{"formula": "orthorhombic Bi4Cu4S9", "sg": "Pnma, orthorhombic", "case": "Br-on-S substitution (Br_S), 4c site at fractional coordinates (0.03, 0.25, 0.88), growth optimized for forming this defect", "xc": "r2SCAN with HSE06 band edges", "remark": "further charges may be stable", "defect formation energy at mid-gap [eV]": 0.51}
{"formula": "AgRh0.767Ga0.233O2", "sg": "R-3m, rhombohedral", "case": "random substitutional alloy", "xc": "HSE06", "theoretical band gap [eV]": 2.50}
{"formula": "tetragonal NdP2Rh2", "sg": "P4/nmm, tetragonal", "case": "(1 0 0) face, outermost layer NdP2Rh2, subsurface NdP2Rh2", "xc": "r²SCAN", "WF [eV]": 4.02}
{"formula": "AgIn0.367Al0.633O2", "sg": "R-3m", "case": "random alloy", "xc": "r²SCAN", "volume per atom [Å3/atom]": 12.3}